Computed values

Q: What does transition-state theory on rev-vdW-DF2//r²SCAN+rVV10 give for the reaction (O)2GaMe* + H2O → (O)2Ga(OH)* + CH4 (co-reactant's ligand exchange; following O-H* + GaMe3 → O-GaMe2* + CH4 and then O-H* + O-GaMe2* → (O)2GaMe* + CH4; the grafted Ga is bonded to two O of the surface) on a-SiO2 at a surface coverage of 4.1 OH/nm² (cell area 1.45 nm²) (remark: r2SCAN+rVV10 missed its lab check on barriers; one patch of a glass that a learned potential made)?
A: The log10 of the rate constant of crossing the barrier in s⁻¹ (from the adsorbed state, 400 °C) is 1.5.